{"formula": "HfZrO₄ (hafnium zirconate)", "sg": "Pc", "case": "La_Hf-v_O, polar orthorhombic phase, Hf and Zr in alternate (001) planes, charge -2, spin 1/2, on the O site with 2 Hf and 1 Zr at a mean 2.11 Å, about C1 symmetry, nucleus: Zr with 6 O at 2.05 to 2.38 Å, 5.06 Å from the atom with the most spin", "xc": "DD-PBE0 on HSE06 geometries", "remark": "not checked against measurements", "quadrupole interaction constant eQV_zz/h for zirconium-91 [MHz]": -36.4}
{"formula": "monoclinic zirconium oxide", "case": "N_O-Sc_Zr, charge +1, spin 1/2, on the O site with 3 Zr at a mean 2.09 Å, about C1 symmetry, nucleus: Zr with 6 O at 2.06 to 2.27 Å and 1 N at 2.25 Å, 2.25 Å from the atom with the most spin", "xc": "r²SCAN on HSE06 geometries", "quadrupole interaction constant eQV_zz/h for zirconium-91 [MHz]": 20.5, "spin-up minus spin-down electron count in the atom's Voronoi cell [electrons]": -0.006}